DFT results

180° ferroelectric domain wall lying in the (21-30) plane of wurtzite Al₀.₉₁₇Sc₀.₀₈₃N, an IDB* with a kink every 2½ cells, whose step moves those kinks, one random arrangement of 216 sites by PBEsol on r2SCAN+rVV10 geometries (remark: not checked against measurements) => areal energy density of the domain wall 247 mJ/m²
gas-phase reaction HN(CH3)2 + Si(OCH3)(OSiH3)3 → Si(OH)(OSiH3)3 + N(CH3)3, second reactant: a molecular model of a methoxy group; surface modeled: silica by ωB97M-V//ωB97X-D3(BJ) (remark: not checked against measurements) => 298 K reaction enthalpy -39.1 kJ/mol, Gibbs free energy of reaction at 100 °C and 1 bar -33.1 kJ/mol, Gibbs free energy of reaction at 200 °C and 1 bar -32.3 kJ/mol, Gibbs free energy of reaction at 300 °C and 1 bar -31.7 kJ/mol, Gibbs free energy of reaction at 400 °C and 1 bar -31.3 kJ/mol
EtOH adsorbed on aminated monoclinic HfO2(001), with 3.8 bridging NH2 and 3.8 bridging OH per nm², coverage 0.95 per nm², intact by RPA+rSE@PBEsol//r2SCAN+rVV10 (remark: not checked against measurements; the surface is metastable, as it has a lower form) => E_ads (negative for stable adsorption) -1.10 eV
In(OH)₂(H₂O)–SbH₂ + H2O (aqueous In–Sb cleavage, InSb cluster model), 3 further explicit waters, in pure water, hydrolysis by ωB97M-V/SMD//B3LYP-D4 (remark: this method missed its lab check; no saddle was found, so a constrained structure stands in for it; includes the metal's uptake of water; the metal may hold too few waters) => relative electronic energy of TS2 (In-Sb scission, separated reactants as zero) 29.4 kJ/mol
reaction cyclo[C(C(C)2)CCC(CH3)(O)CHCH]* → cyclo[C(CC)CCC(CH3)(O)CHCH]* + C* on Ru(10-11) by optB88-vdW//rev-vdW-DF2 (remark: not checked against measurements) => ΔrE for separately adsorbed species -0.67 eV
the reaction tmeda* + O* → CH3N(CH3)CH2CHN(CH3)CH3* + OH* on Ni(111), tmeda: tetramethylethylenediamine by harmonic transition-state theory on r2SCAN+rVV10//rev-vdW-DF2 (remark: the same calculation in rev-vdW-DF2 missed its lab check on barriers) => 200 °C forward rate constant per site at unit coverages, log10(k/s⁻¹) 1.3, 300 °C forward rate constant per site at unit coverages, log10(k/s⁻¹) 3.3, 400 °C forward rate constant per site at unit coverages, log10(k/s⁻¹) 4.7, log10 kb (s⁻¹ per site, unit coverages) at 300 °C 1.1
O replacing one S atom in isolated 1L puckered SnS by rev-vdW-DF2 (remark: the same atoms are lower as another defect; such values missed their lab check) => ε(0/2−) − Ev 1.81 eV, Ec − ε(0/2−) -0.30 eV, ε(0/-2) − E_vac -2.98 eV
dissociation of gaseous C₂H₅I into CH₂I and CH₃, parent molecule: iodoethane by CCSD(T)//ωB97X-D3(BJ) (remark: not checked against measurements) => bond cleavage energy at 0 K 3.77 eV
W(110)/monoclinic HfO₂(010)/W(110) with an excess of 5.6 O atoms nm⁻², O atom (bonded to 2 Hf at 2.00 to 2.06 Å and 1 W at 2.01 Å; 1.9 Å into the monoclinic HfO2(010) from the electrode's outer plane) in a stack by PBEsol ΔSCF on r2SCAN geometries (remark: atoms' shifts narrowly missed their lab check; one small model of the interface; the oxide's binding energies are probably too high) => EB(O 1s) relative to EF, calibrated to one measured peak 530.62 eV
a-SiO₂ with a surface OH coverage of 4.1 per nm², reaction Hacac → acac* + H* (by O-H scission, opening one of the surface's Si-O bonds; Hacac = acetylacetone (enol)), 1.45 nm² cell by HSE06-D3(BJ)//r2SCAN+rVV10 (remark: r2SCAN+rVV10 missed its lab check on barriers; one patch of a glass that a learned potential made; the slab has a lower form) => transition-state energy relative to the adsorbed state 1.43 eV, ΔE‡ relative to the separated reactants 0.25 eV
Mo(110) surface, no adsorbates or surface termination groups, reaction AlMe2(OiPr) → AlMe(OiPr)* + Me* (dissociative adsorption), 1.12 nm² cell by RPBE//r2SCAN+rVV10 (remark: r2SCAN+rVV10 missed its lab check on barriers; a higher saddle may lie on the way; the saddle covers only a later part of the step) => activation barrier relative to the start of the reaction pathway 0.05 eV, ΔETS with reactants at infinite separation as reference -0.89 eV, activation energy of the reverse reaction 0.23 eV
a-Al₂O₃ with a surface OH coverage of 7.2 per nm², reaction MoCl5 → MoCl5* (between the inhibitors) at a full inhibitor layer of bis(dimethylamino)dimethylsilane (bound by SiMe2(NMe2)2 + H* → SiC4H12N* + C2H7N; 1.8 per nm²), 1.11 nm² cell by r2SCAN+rVV10 (remark: not checked against measurements; one patch of a glass that a learned potential made; the slab has a lower form) => ΔEr for forming the adsorbed products from the non-interacting reactants -1.91 eV